Calculated properties

We ran r2SCAN with HSE06 band edges on C on Bi's site in Aurivillius-phase SrBi2Ta2O9 (space group Cmc21) (remark: a charge may not be stable; the host's gap is unsure; this method missed its lab check) and found that its (+/−) CTL above the VBM is 3.76 eV and its (+/−) CTL below the CBM is 0.01 eV.
We ran r2SCAN on ruthenium at an interstitial site (Ru_i) in gallium arsenide (net spin 1 μB at charge +1 and 2 μB at charge 0) (remark: this method missed its lab check) and found that its (+/0) CTL above the VBM is 0.37 eV and its (+/0) CTL below the CBM is 0.59 eV.
When the hafnium-oxygen pair (Hf_Ga–O_i) in β-gallium oxide (in its lowest form at each charge) is calculated with HSE06 (remark: the pair may not be bound; not checked against measurements), the (2+/+) CTL above the VBM is 0.90 eV, the pressure coefficient of ε(+2/+1) − E_V is -6 meV/GPa and the pressure coefficient of the depth of the (+2/+1) charge transition level below the conduction band edge is 52 meV/GPa.
When a rhodium atom occupying a hafnium lattice site (RhHf) in HZO (space group Pc) (net spin 2 μB at charge +1 and 1 μB at charge 0) is calculated with r2SCAN (remark: this method missed its lab check), the (+/0) CTL above the VBM is 0.65 eV and the (+/0) CTL below the CBM is 3.82 eV.
We ran r2SCAN on Sb on Si's site next to Te on Si's site in diamond cubic Si (space group Fd-3m) (in its lowest form at each charge) and found that its (+/0) CTL above the VBM is 0.69 eV, its pressure coefficient of ε(+1/0) − E_V is -12 meV/GPa and its pressure coefficient of the depth of the (+1/0) charge transition level below the conduction band edge is -6 meV/GPa.
When a gold atom occupying a titanium lattice site (AuTi) in tetragonal strontium titanate (space group I4/mcm) (net spin 0 μB at charge -1 and 1 μB at charge -2) is calculated with r2SCAN (remark: one charge is never the lowest (negative U); depends on the cell's size; may include a distortion of the host itself; this method missed its lab check), the (−/2−) CTL above the VBM is 1.93 eV and the (−/2−) CTL below the CBM is 0.37 eV.
We ran HSE06 on an adatom of Ge on free-standing monolayer 2H-MoTe2 (remark: such values missed their lab check) and found that its (2+/+) CTL above the VBM is 0.23 eV, its (2+/+) CTL below the CBM is 1.34 eV, its Fermi-level position of the +2/+1 charge-state transition, with the vacuum level as zero is -4.99 eV, its (+/0) CTL above the VBM is 0.60 eV, its (+/0) CTL below the CBM is 0.97 eV and its Fermi-level position of the +1/0 charge-state transition, with the vacuum level as zero is -4.61 eV.
We ran r2SCAN on O on N's site next to interstitial H in β-Si3N4 (space group P63/m) (on the N site with 3 Si neighbours at a mean 1.73 Å, net spin 1 μB at charge -1 and 0 μB at charge -2, in a metastable form at charge -2) (remark: one charge is never the lowest (negative U); the pair isn't bound at some charges; this method missed its lab check) and found that its (−/2−) CTL above the VBM is 4.77 eV and its (−/2−) CTL below the CBM is 0.22 eV.
We ran r2SCAN+rVV10+SOC on substitutional C on the Se sublattice next to an adjacent V_Se in the same Se sublayer of unsupported monolayer 2H-MoSe2 (remark: such values missed their lab check) and found that its (+/0) CTL above the VBM is -0.30 eV, its (+/0) CTL below the CBM is 1.76 eV, its Fermi-level position of the +1/0 charge-state transition, with the vacuum level as zero is -5.78 eV, its (0/−) CTL above the VBM is 0.90 eV, its (0/−) CTL below the CBM is 0.57 eV and its Fermi-level position of the 0/-1 charge-state transition, with the vacuum level as zero is -4.58 eV.
When a bismuth atom occupying a selenium lattice site (BiSe) in tetragonal ZnMgSe2 (space group P-4m2) (an ordered alloy) is calculated with HSE06 (remark: spin-orbit coupling matters here, and is left out; the host's gap may be too narrow; not checked against measurements), the (3+/+) CTL above the VBM is 0.43 eV, the (3+/+) CTL below the CBM is 2.51 eV, the (+/0) CTL above the VBM is 1.08 eV, the (+/0) CTL below the CBM is 1.87 eV, the (0/−) CTL above the VBM is 1.79 eV and the (0/−) CTL below the CBM is 1.16 eV.
We ran HSE06 on Ge on Al's site next to a vacancy of O in α-Al2O3 (space group R-3c) (net spin 1 μB at charge +2 and 0 μB at charge +1) (remark: one charge is never the lowest (negative U)) and found that its (2+/+) CTL above the VBM is 2.26 eV and its (2+/+) CTL below the CBM is 5.86 eV.
We ran HSE06 on a niobium atom occupying an aluminum lattice site (NbAl) in zinc-blende aluminum phosphide (remark: less sure for a partly filled d or f shell) and found that its (2+/+) CTL above the VBM is 0.33 eV, its (2+/+) CTL below the CBM is 1.95 eV, its (+/0) CTL above the VBM is 1.00 eV and its (+/0) CTL below the CBM is 1.28 eV.
When a bromine atom occupying an oxygen lattice site (BrO) in bixbyite indium oxide (space group Ia-3) (net spin 1 μB at charge +2 and 0 μB at charge +1) is calculated with DD-r2SCAN (remark: the host itself traps this carrier about as well), the (2+/+) CTL above the VBM is 0.85 eV and the (2+/+) CTL below the CBM is 2.67 eV.
We ran DD-r2SCAN on the nitrogen-silicon pair (NO–SiAl) in rhombohedral lanthanum aluminate (in its lowest form at each charge) (remark: not checked against measurements) and found that its (+/0) CTL above the VBM is 2.28 eV.
When an aluminum atom occupying a titanium lattice site (AlTi) in tetragonal barium titanate is calculated with HSE06 (remark: the perfect host is probably unstable at 0 K; the host's gap is unsure; not checked against measurements), the (+/−) CTL above the VBM is 0.71 eV and the (+/−) CTL below the CBM is 2.64 eV.
When Ru on Si's site in 4H-SiC (space group P63mc) (on the hexagonal site of Si, net spin 0 μB at charge 0 and 1 μB at charge -1) is calculated with r2SCAN (remark: this method missed its lab check), the (0/−) CTL above the VBM is 2.35 eV and the (0/−) CTL below the CBM is 0.26 eV.
When H on Se's site in rock-salt PbSe (space group Fm-3m) is calculated with DD-RSH-CAM + a hydrogenic model with r2SCAN's band mass (remark: spin-orbit coupling matters here, and is left out; this method missed its lab check), the (+/0) CTL above the VBM is 0.54 eV and the (+/0) CTL below the CBM is 0.00 eV.
When the tin-hydrogen pair (Sn_Zn–H_i) in zinc oxide (net spin 1 μB at charge +2 and 0 μB at charge +1) is calculated with r2SCAN (remark: one charge is never the lowest (negative U); the pair isn't bound at some charges; this method missed its lab check), the (2+/+) CTL above the VBM is 0.06 eV and the (2+/+) CTL below the CBM is 1.20 eV.
We ran r2SCAN with HSE06 band edges on interstitial Ti in Si2CN4 (space group Aea2) (remark: a lower state may be missing; less sure for a partly filled d or f shell; an unsure finite-size correction; the host's gap may be too narrow) and found that its (3+/2+) CTL above the VBM is 0.61 eV, its (3+/2+) CTL below the CBM is 5.16 eV, its (2+/+) CTL above the VBM is 2.04 eV and its (2+/+) CTL below the CBM is 3.73 eV.
We ran DD-RSH-CAM on a bismuth atom occupying a niobium lattice site (BiNb) in ferroelectric lithium niobate (space group R3c) (remark: spin-orbit coupling matters here, and is left out; the carriers may be the host's own; a charge may not be stable) and found that its (4+/0) CTL above the VBM is 1.91 eV and its (4+/0) CTL below the CBM is 4.28 eV.
When a palladium atom occupying a silicon lattice site (PdSi) in zircon (ZrSiO4) is calculated with DD-RSH-CAM (remark: less sure for a partly filled d or f shell), the (+/0) CTL above the VBM is 1.81 eV, the (+/0) CTL below the CBM is 6.19 eV, the (0/−) CTL above the VBM is 2.78 eV, the (0/−) CTL below the CBM is 5.22 eV, the (−/2−) CTL above the VBM is 4.20 eV and the (−/2−) CTL below the CBM is 3.79 eV.
When an iridium atom occupying a gallium lattice site (IrGa) in gallium nitride (in its lowest form at each charge) is calculated with HSE06 (remark: not checked against measurements), the (2+/+) CTL above the VBM is 1.37 eV, the pressure coefficient of ε(+2/+1) − E_V is -7 meV/GPa and the pressure coefficient of the depth of the (+2/+1) charge transition level below the conduction band edge is 45 meV/GPa.
When a carbon atom occupying an oxygen lattice site (CO) in A-type lanthanum oxide (net spin 2 μB at charge +2 and 1 μB at charge +1) is calculated with r2SCAN (remark: one charge is never the lowest (negative U); this method missed its lab check), the (2+/+) CTL above the VBM is 2.28 eV and the (2+/+) CTL below the CBM is 1.95 eV.
We ran DD-RSH-CAM on a vanadium atom occupying a magnesium lattice site in magnesium aluminate spinel (space group Fd-3m) (remark: less sure for a partly filled d or f shell; the host's gap may be too wide; this method missed its lab check) and found that its (0/−) CTL above the VBM is 8.99 eV and its (0/−) CTL below the CBM is 0.24 eV.